r2SCAN with independent particles and r2SCANh's gap predicts that BaTiS3 (barium titanium sulfide) (Cc, monoclinic) (gap: own, wavelength: 589, thickness: 500) has a spread of the onset of absorption between polarisations of 0.15 eV, an absorption coefficient at 589 nm of 18.98 per μm, a limiting solar efficiency of a film 500 nm thick of 23.0 % and an electronic permittivity by independent particles of 7.95.

r2SCAN with independent particles and HSE06's gap gives fergusonite YNbO4 (C2/c) (gap: HSE06, wavelength: 589, thickness: 500) a spread of the onset of absorption between polarisations of 0.24 eV, an absorption coefficient at 589 nm of 0.00 per μm, a limiting solar efficiency of a film 500 nm thick of 0.0 %, an electronic permittivity by independent particles of 4.38 and a Abbe number of 36.4.

r2SCAN with independent particles and HSE06's gap gives Ag2CdO4 (I41/a) (gap: HSE06, wavelength: 589, thickness: 500) a spread of the onset of absorption between polarisations of 0.06 eV, an absorption coefficient at 589 nm of 0.00 per μm, a limiting solar efficiency of a film 500 nm thick of 18.5 % and an electronic permittivity by independent particles of 7.74.

r2SCAN with independent particles and HSE06's gap gives Mn2SiO4 (manganese orthosilicate) (Fddd, orthorhombic) (gap: HSE06, wavelength: 589, thickness: 500) a spread of the onset of absorption between polarisations of 0.40 eV, an absorption coefficient at 589 nm of 0.00 per μm, a limiting solar efficiency of a film 500 nm thick of 0.1 %, an electronic permittivity by independent particles of 3.41 and a Abbe number of 36.9.

r2SCAN with independent particles and G0W0's gap predicts that the barium yttrium gallium telluride Ba2YGaTe5 (Cmc21, orthorhombic) (gap: G0W0, wavelength: 589, thickness: 500) has a spread of the onset of absorption between polarisations of 0.05 eV, an absorption coefficient at 589 nm of 3.28 per μm, a limiting solar efficiency of a film 500 nm thick of 27.5 % and an electronic permittivity by independent particles of 6.76.

r2SCAN+U with independent particles and HSE06's gap predicts that wolframite-type iron tungstate (gap: HSE06, wavelength: 589, thickness: 500) has a spread of the onset of absorption between polarisations of 0.12 eV, an absorption coefficient at 589 nm of 0.00 per μm, a limiting solar efficiency of a film 500 nm thick of 13.0 % and an electronic permittivity by independent particles of 5.35.

r2SCAN+rVV10 with independent particles and G0W0's gap gives wurtzite magnesium telluride (gap: G0W0, wavelength: 589, thickness: 500) a spread of the onset of absorption between polarisations of 0.01 eV, an absorption coefficient at 589 nm of 0.00 per μm, a limiting solar efficiency of a film 500 nm thick of 0.0 %, an electronic permittivity by independent particles of 4.71 and a Abbe number of 17.8.

r2SCAN with independent particles and HSE06's gap gives the barium ruthenium fluoride BaRuF5 (P212121, orthorhombic) (gap: HSE06, wavelength: 589, thickness: 500) a spread of the onset of absorption between polarisations of 0.00 eV, an absorption coefficient at 589 nm of 0.00 per μm, a limiting solar efficiency of a film 500 nm thick of 5.8 % and an electronic permittivity by independent particles of 2.93.

r2SCAN with independent particles and r2SCANh's gap predicts that Li6Mg6GaAlP8 (F-43m) (gap: own, wavelength: 1030, thickness: 500) has a spread of the onset of absorption between polarisations of 0.00 eV, an absorption coefficient at 1030 nm of 0.00 per μm, a limiting solar efficiency of a film 500 nm thick of 9.0 % and an electronic permittivity by independent particles of 6.38.

r2SCAN+U with independent particles and r2SCAN+U's gap gives the nickel oxide Ni3O4 (Cmmm, orthorhombic) (gap: own, wavelength: 589, thickness: 500) a spread of the onset of absorption between polarisations of 0.12 eV, an absorption coefficient at 589 nm of 13.85 per μm, a limiting solar efficiency of a film 500 nm thick of 19.9 % and an electronic permittivity by independent particles of 7.48.

r2SCAN+rVV10 with independent particles and HSE06's gap gives the magnesium hafnium selenide Mg2HfSe4 (Cmmm, orthorhombic) (gap: HSE06, wavelength: 589, thickness: 500) a spread of the onset of absorption between polarisations of 1.27 eV, an absorption coefficient at 589 nm of 4.89 per μm, a limiting solar efficiency of a film 500 nm thick of 25.4 % and an electronic permittivity by independent particles of 7.08.

r2SCAN with independent particles and HSE06's gap predicts that the niobium vanadium oxide Nb9VO25 (I-4, tetragonal) (gap: HSE06, wavelength: 589, thickness: 500) has a spread of the onset of absorption between polarisations of 0.14 eV, an absorption coefficient at 589 nm of 0.00 per μm, a limiting solar efficiency of a film 500 nm thick of 0.1 %, an electronic permittivity by independent particles of 4.94 and a Abbe number of 19.1.

r2SCAN with independent particles and G0W0's gap gives NaScGeS4 (Pnma, orthorhombic) (gap: G0W0, wavelength: 589, thickness: 500) a spread of the onset of absorption between polarisations of 0.29 eV, an absorption coefficient at 589 nm of 0.00 per μm, a limiting solar efficiency of a film 500 nm thick of 1.0 %, an electronic permittivity by independent particles of 5.14 and a Abbe number of 16.1.

r2SCAN with independent particles and HSE06's gap gives the cesium barium titanium selenide Cs2BaTiSe5 (P21, monoclinic) (gap: HSE06, wavelength: 589, thickness: 500) a spread of the onset of absorption between polarisations of 0.20 eV, an absorption coefficient at 589 nm of 4.80 per μm, a limiting solar efficiency of a film 500 nm thick of 25.0 % and an electronic permittivity by independent particles of 6.27.

r2SCAN+U with independent particles and HSE06's gap gives MoAsO4 (Pna21, orthorhombic) (gap: HSE06, wavelength: 589, thickness: 500) a spread of the onset of absorption between polarisations of 0.54 eV, an absorption coefficient at 589 nm of 8.50 per μm, a limiting solar efficiency of a film 500 nm thick of 24.0 % and an electronic permittivity by independent particles of 6.36.

r2SCAN with independent particles and HSE06's gap predicts that the magnesium aluminum niobium oxide Mg2AlNbO6 (R3, rhombohedral) (gap: HSE06, wavelength: 589, thickness: 500) has a spread of the onset of absorption between polarisations of 0.17 eV, an absorption coefficient at 589 nm of 0.00 per μm, a limiting solar efficiency of a film 500 nm thick of 0.0 %, an electronic permittivity by independent particles of 3.69 and a Abbe number of 37.9.

r2SCAN with independent particles and G0W0's gap gives Ba2GeTe2Se2 (P21/m, monoclinic) (gap: G0W0, wavelength: 480, thickness: 500) a spread of the onset of absorption between polarisations of 0.51 eV, an absorption coefficient at 480 nm of 1.36 per μm, a limiting solar efficiency of a film 500 nm thick of 14.5 % and an electronic permittivity by independent particles of 6.01.